First-principles data

Ru diffusion along the Σ5 (310)[001] symmetric tilt grain boundary in fcc Ir
functional: RPBE
remark: the same calculation in r2SCAN missed its lab check; not relaxed in its magnetic state
E_seg relative to the most stable bulk Ir site (negative = bound): -0.06 eV

c-Si, platinum-lithium pair (Pt_Si–Liᵢ), charge -1, spin 1, about Cs symmetry, nucleus: Si with 1 Pt at 2.35 Å, 3 Si at 2.35 to 2.40 Å and 1 Li at 2.69 Å, 2.35 Å from the atom with the most spin, mean of 2 alike
functional: PBEsol on HSE06 geometries
remark: the ground state is unsure; sensitive to the k-mesh; rough, as it's sensitive to the k-mesh; the isotropic part lacks core polarization
isotropic hyperfine interaction with the ²⁹Si nucleus: -37.3 MHz
anisotropic part b of the silicon-29 hyperfine interaction (where A∥ = a + 2b): -7.02 MHz

a-HfO₂ with OH coverage of 6.7 nm⁻², surface Hf atom (bonded to 6 O; 1.7 Å below the adsorbate-free surface's top heavy atom) beside the adsorbed product of the step O-H* + O-Hf(NEtMe)3* → (O)2Hf(NEtMe)2* + HNEtMe (earlier: Hf(NEtMe)4 binds at O-H and loses NEtMe as HNEtMe), θ = 0.84 nm⁻²
functional: PBEsol ΔSCF on r²SCAN+rVV10 geometries
remark: its lab check passed, but had no case like this; one small patch, and a learned potential made the glass; its calibration, in a metal, may not carry over; the product may have lower forms; less sure for a transition metal in a compound
Hf 4f7/2 core-level binding energy (CLBE, from the surface's pre-adsorption vacuum level, aligned to one measured peak): 20.15 eV

a 4-atom Mn cluster on monolayer 1T-PtSe2, unreacted with the surface
functional: rev-vdW-DF2
remark: the same calculation in r2SCAN+rVV10 missed its lab check; rests on an intact structure that is metastable against reacting with the surface; its magnetic state differs between methods; the flat form isn't level
ΔE(upright or heaped − flat-lying): -0.28 eV

interstitial O near the interface of SiO2 on 4H-SiC(11-20), 0.6 Å into the amorphous SiO2 from interface 1, bonded to 2 Si at charge +2, bonded to 2 Si at charge -2, Fermi level at the VBM of 4H-SiC, against O2 molecules
functional: HISS
remark: one site in one model; the defect moves or rebonds away from this site; not checked against measurements
formation energy for a defect charge of +2: -4.30 eV
formation energy for a defect charge of +1: -2.92 eV
formation energy for a defect charge of 0: -1.73 eV

reaction Mo(CH2CHCH2)Cp(CO)2* → Mo(CH2CHCH2)(CO)2* + (Cp)* on Mo(321) precovered with 10.8 H per nm², A = 1.67 nm²
functional: optB88-vdW//rev-vdW-DF2
remark: the same calculation in rev-vdW-DF2 missed its lab check on clean surfaces' barriers; the barrier may be too high, as the path starts above the reactants' lowest state
ETS relative to the gas-phase reactant: -2.04 eV

NiSi₂ (fluorite, C1), Σ11 (113)[11̄0] symmetric tilt GB, Mn on Si site, areal solute density 1/0.72 nm⁻²
functional: r2SCAN
remark: not checked against measurements; the cut leaves faces that lie above the crystal's plain ones
Rice-Wang embrittlement energy per solute atom, signed negative for embrittlers and positive for cohesion enhancers, solute at its lowest-energy site on either fracture surface: 1.11 eV
segregation-induced change in ideal work of fracture per unit area, solute at its most stable site on either fracture surface: 0.25 J m-2
surface segregation energy from a substitutional site in bulk NiSi₂, solute at its most stable site on either fracture surface (negative if bound): 0.69 eV

BAs (F-43m) with Te on 3.12% of the As sites (1.1×10²¹ cm⁻³), periodic array of neutral dopants, at the undoped r2SCAN lattice, no spin-orbit coupling
functional: HSE06 on r²SCAN geometries
remark: this method missed its lab check
electron optical mass (pristine host, rigid-band model, same carrier concentration): 0.368 m₀
unscreened free-carrier plasma energy from rigid filling of the undoped host's conduction bands to the same electron concentration: 2.07 eV

wurtzite Zn₀.₆₇Mg₀.₃₃O doped with Ge (4.17% of cation sites), charge-compensated by cation vacancies (4.17% of cation sites), 0 GPa, one Zn₂₈Mg₁₆Ge₂O₄₈ quasirandom supercell, lowest of the unconstrained ferroelectric switching paths found, 48 formula units
functional: r²SCAN+rVV10
remark: not checked against measurements
polarization reversal barrier: 17.2 meV per formula unit

a-InGaO (In:Ga = 3:1), O atom (bonded to 2 In and 1 Ga; 3.41 Å from the defect) at two interstitial H from a split H2 (charge 0; as one H on metal and a hydroxyl; the metals nearest to either H are In at 1.9 Å, In at 2.4 Å, Ga at 2.4 Å, In at 2.5 Å and In at 2.9 Å)
functional: LAK on r²SCAN geometries
remark: such values missed their lab check; a learned potential made the glass
¹⁷O quadrupolar coupling constant C_Q: 4.66 MHz

alpha-Al₂O₃, chlorine-oxygen pair (Cl_O–Oᵢ), charge 0, spin 1/2, about C1 symmetry, nucleus: Cl with 4 Al at 2.16 to 2.31 Å, part of the defect, 3.12 Å from the atom with the most spin
functional: r²SCAN on HSE06 geometries
remark: this charge is never the stable one
³⁵Cl nuclear quadrupole coupling constant e²qQ/h: 12.9 MHz
spin density integrated over the atom's Voronoi cell: -0.003 electrons

an extra Ag atom in amorphous Ni60Nb40, relaxed from the largest voids, mean over sites
functional: PBEsol on r²SCAN geometries
remark: the same calculation in r2SCAN missed its lab check; a learned potential made the glass; other atoms move most in some hops; single hops understate the barrier to diffusion
energy barrier of the most facile single hop: 1.75 eV

In₂O₃ in the amorphous state, In atom (neighbours O at 2.07, 2.09, 2.17, 2.18 and 2.30 Å; nearest metal In at 3.14 Å; 5.12 Å from the defect) at an O vacancy with one H 3.3 Å away (charge 0; as H on metal; the missing O was bonded to 3 In; the metals nearest to the vacant site are In at 1.6 Å, In at 2.1 Å, In at 2.4 Å, In at 3.1 Å and In at 3.8 Å)
functional: HSE06 on r²SCAN geometries
remark: not checked against measurements; a learned potential made the glass; this method's Ga and In couplings were 30 to 70% too small in two measured radicals; the isotropic part lacks core polarization; this form is never the stable one in HSE06
isotropic hyperfine interaction with the indium-115 nucleus: 110 MHz
¹¹⁵In hyperfine coupling tensor principal component (smallest in magnitude): 107 MHz
¹¹⁵In A-tensor principal value (middle by absolute value): 107 MHz
¹¹⁵In hyperfine coupling tensor principal component (largest in magnitude): 116 MHz

TaNI₃(a) + H(a) → TaNI₂(a) + HI(a) on an ε-TaN(101̄1) slab terminated by N atoms
functional: RPBE//rev-vdW-DF2
remark: this method puts whole depositions too far uphill
ΔE_rxn (species adsorbed separately): 1.90 eV

AlCl₃ on Al/Ni-terminated NiAl(110) with preadsorbed acac (2.4 nm⁻²), 1.64 nm² cell, acac: acetylacetonate
functional: rev-vdW-DF2
shortest adsorbate-to-substrate Al–Ni bond distance: 2.37 Å
shortest adsorbate-surface Al-Al bond length: 3.05 Å
shortest adsorbate-to-substrate Cl–Al bond distance: 2.43 Å
largest Al-Cl bond length inside the adsorbate: 2.35 Å

otherwise clean GaN(112̄0) surface, reaction H2O(g) + C2H5* → OH* + C2H6(g) (exchange with a surface group; the molecule's H atom bonds to the surface group's C atom, and the rest of the molecule stays on the surface) at a surface Ga atom, with an H-terminated N neighbour, 1.14 nm² supercell
functional: ωB97M-V//r²SCAN+rVV10
remark: not checked against measurements
adsorption energy prior to reaction, negative for binding: -1.49 eV
energy change on going from the separated reactants to the separated products: -0.09 eV
reaction energy at the most stable site found, from separated reactants to separated products: -0.89 eV
reaction energy from separated reactants to adsorbed products, before desorption: -0.65 eV
E_des of the gaseous product: 0.57 eV